[r2SCAN] Sn₄Rh₂Ni (space group R3̄m, No. 166): L* value = 76, CIELAB a* (+ red, − green) = 0.00, colour coordinate b* = -1, C*ab = 1
[r2SCAN] Zn₄PtPd₃La₂ (space group P4̄m2, No. 115): L* value = 79, CIELAB a* (+ red, − green) = -3, colour coordinate b* = 7, C*ab = 7
[r2SCAN] AlZn₃La (space group Cmme, No. 67): L* value = 79, CIELAB a* (+ red, − green) = 1, colour coordinate b* = -2, C*ab = 2
[r2SCAN] Sn₄Pd₆Ba (space group P6̄m2, No. 187): L* value = 75, CIELAB a* (+ red, − green) = 0.00, colour coordinate b* = -1, C*ab = 1
[r2SCAN] AgAl7 (space group R-3m): L* value = 95, CIELAB a* (+ red, − green) = 0.00, colour coordinate b* = 0.00, C*ab = 0.00
[r2SCAN] Ga₃Ru₂NiSc₃ (space group P6̄2m, No. 189): L* value = 78, CIELAB a* (+ red, − green) = -2, colour coordinate b* = -1, C*ab = 2
[r2SCAN] La3Ni4P4 (space group Immm): L* value = 72, CIELAB a* (+ red, − green) = -2, colour coordinate b* = 3, C*ab = 4
[r2SCAN] Y3Pd8Zn (space group R3m): L* value = 80, CIELAB a* (+ red, − green) = -2, colour coordinate b* = 1, C*ab = 3
[r2SCAN] ZnAgMg₂ (space group Pmmm, No. 47): L* value = 94, CIELAB a* (+ red, − green) = 2, colour coordinate b* = -1, C*ab = 2
[r2SCAN] Pt₆Pd₆Sr (space group Immm, No. 71): L* value = 84, CIELAB a* (+ red, − green) = 2, colour coordinate b* = 3, C*ab = 4
[r2SCAN] Ga₆AgMg (space group Cmmm, No. 65): L* value = 96, CIELAB a* (+ red, − green) = 0.00, colour coordinate b* = 1, C*ab = 1
[r2SCAN] Al₃RhSc₂ (space group P6₃/mmc, No. 194): L* value = 79, CIELAB a* (+ red, − green) = 1, colour coordinate b* = 10, C*ab = 10
[r2SCAN] KPt4B4 (space group I4/m): L* value = 74, CIELAB a* (+ red, − green) = -3, colour coordinate b* = -5, C*ab = 6
[r2SCAN] SrMg3Cu (space group P21/m): L* value = 89, CIELAB a* (+ red, − green) = 0.00, colour coordinate b* = 2, C*ab = 2
[r2SCAN] LaPt2Cu (space group R-3m): L* value = 80, CIELAB a* (+ red, − green) = -5, colour coordinate b* = 7, C*ab = 8
[r2SCAN] NiNbHf₂ (space group P4/mmm, No. 123): L* value = 83, CIELAB a* (+ red, − green) = 1, colour coordinate b* = 11, C*ab = 11
[r2SCAN] Pt₃P₂ (space group C2/c, No. 15): L* value = 79, CIELAB a* (+ red, − green) = -2, colour coordinate b* = 2, C*ab = 3
[r2SCAN] SnZnPt₂Ba (space group I4̄m2, No. 119): L* value = 76, CIELAB a* (+ red, − green) = 5, colour coordinate b* = 4, C*ab = 6
[r²SCAN+U] RuCoBiO₆ (space group P312, No. 149): L* value = 58, CIELAB a* (+ red, − green) = 12, colour coordinate b* = 7, C*ab = 14
[r2SCAN] AuLa₄ (space group I4/mmm, No. 139): L* value = 83, CIELAB a* (+ red, − green) = 0.00, colour coordinate b* = -3, C*ab = 3
[r2SCAN] Zn₂Cu₄Sc₃ (space group C2/m, No. 12): L* value = 78, CIELAB a* (+ red, − green) = 3, colour coordinate b* = 10, C*ab = 11
[r2SCAN] LiB (space group P6₃/mmc, No. 194): L* value = 69, CIELAB a* (+ red, − green) = 7, colour coordinate b* = 5, C*ab = 9
[r2SCAN] Zr5TiIr6 (space group C2/m): L* value = 77, CIELAB a* (+ red, − green) = 0.00, colour coordinate b* = 1, C*ab = 1
[r2SCAN] Pr₇Li₈Ge₁₀ (space group Cmmm, No. 65): L* value = 74, CIELAB a* (+ red, − green) = 0.00, colour coordinate b* = 1, C*ab = 1